According to HSE06, Ca2LaCBi (P4/mmm) has a calculated band gap with spin-orbit coupling of 0.00 eV.
According to r²SCAN, ScIr4Al3 (P4/mmm) has an absorption of a small sphere in water (400 to 700 nm) of 12 μm²/μm³ and an absorption of a small sphere in water (700 to 1350 nm) of 6.9 μm²/μm³.
At the r²SCAN level, Ba2Rh2Si (C2/c) shows a colour CIELAB (L*) of 75, a colour CIELAB (a*) of 1, a colour CIELAB (b*) of -2 and a colour CIELAB (C*) of 2.
At the r²SCAN level, LaZnGa4 (P6/mmm) shows an interband ε2 (0.5 eV) of 84, an interband ε2 (0.75 eV) of 95, an interband ε2 (1 eV) of 76, an interband ε2 (1.25 eV) of 59, an interband ε2 (1.5 eV) of 34 and an interband ε2 (2 eV) of 25.
At the r²SCAN level, Rh2PtZn3 (P-3m1) shows a volume of 13.5 Å³ per atom.
At the r2SCAN+rVV10 level, Rb2PbPuBr8 (P2/m) shows a hole mass (along [101]) of 1.8 m_e and a hole mass (along b) of 4.0 m_e.
At the r2SCAN+U+rVV10 level, nickel hydrazinium sulfate (Ni(N2H5)2(SO4)2) (P-1) shows a bulk modulus of 52 GPa.
According to r2SCAN+rVV10, Fr2ZnTiS4 (Fddd) has a calculated band gap of 2.68 eV.
According to r2SCAN + spin-orbit coupling, K5SnSb3 (P21/c) has a valence spin splitting of 0.00 meV, a valence spin splitting coefficient α of 0.00 eV Å, a conduction spin splitting of 0.00 meV and a conduction spin splitting coefficient α of 0.00 eV Å.
According to r²SCAN, TlUTeO6 (Imma) has an electrons per atom (filled shells, U 5f) of 2.6, a band centre from the valence band top (filled shells, U 5f) of -2.07 eV, an electrons per atom (filled shells, Te 5s) of 0.6, a band centre from the valence band top (filled shells, Te 5s) of -11.03 eV, an electrons per atom (filled shells, Te 5p) of 1.2 and a band centre from the valence band top (filled shells, Te 5p) of -7.11 eV.
According to r2SCAN+U, Sr2V3O8 (C2/m) has a Curie temperature of 39 K, a mean field temperature of 98 K, a Curie Weiss temperature of 95 K, a magnon bandwidth of 96 meV, a spin wave stiffness of 40 meV Å² and an exchange stiffness of 0.28 pJ/m.
According to r²SCAN, Ir2In3 (Immm) has a permittivity at 633 nm (ε1) of -3.5 and a permittivity at 633 nm (ε2) of 11.
At the r²SCAN level, Mg2IrAg (P4/mmm) shows a field gradient Vzz (Mg) of 1.73 ×10²¹ V/m², a field gradient's asymmetry (Mg) of 0.84, a quadrupole coupling size (Mg) of 8.31 MHz, a highest NQR line (Mg) of 2.26 MHz, a field gradient Vzz (Ag) of 10.1 ×10²¹ V/m² and a field gradient's asymmetry (Ag) of 0.00.
At the r2SCAN+U level, MnP2O6 (C2/c) shows an elastic constant (C11) of 125 GPa, an elastic constant (C12) of 60.1 GPa, an elastic constant (C13) of 40.8 GPa, an elastic constant (C22) of 104 GPa, an elastic constant (C23) of 43.2 GPa and an elastic constant (C33) of 195 GPa.
At the r²SCAN level, Zr6As2O (C2/m) shows a field gradient Vzz (As) of 5.22 ×10²¹ V/m², a field gradient's asymmetry (As) of 0.67, a quadrupole coupling size (As) of 39.3 MHz, a highest NQR line (As) of 21.0 MHz, a field gradient Vzz (O) of 2.07 ×10²¹ V/m² and a field gradient's asymmetry (O) of 0.45.
According to r²SCAN, K2RhTe3O12 (R-3m) has a hole mass (in the ab plane) of 4.8 m_e and a hole mass (along c) of 1.4 m_e.